{"compound": "CoAg₂Al₂ (112̄0) surface", "space_group": "R3m", "system": "d_slab = 8.4 Å", "method": "DFT-PBEsol", "electronic density of states near the Fermi level (within about 0.2 eV) [states/eV per atom]": 0.648, "electron spin polarization in an energy window around EF [%]": -36.62, "highest spin moment of any atom [μB]": 1.415}
{"compound": "YCo₂Zn (112̄0) surface", "space_group": "R3m", "system": "d_slab = 4.0 Å", "method": "DFT (r2SCAN)", "net magnetic moment μ [Bohr magnetons per atom]": 0.59}
{"compound": "Ti3VO6", "space_group": "Pm", "system": "neutral O vacancy (site 5 of 6), 30-atom cell, from the pure elements", "method": "DFT-PBEsol", "formation enthalpy [eV]": 5.50}
{"compound": "La₂Rh₅B₄", "space_group": "Fmmm", "system": "Rh-site Co (CoRh) (site 1 of 3), sublattice concentration 1/15", "method": "MACE-MPA-0 (machine-learned potential)", "substitution energy [eV]": 1.03}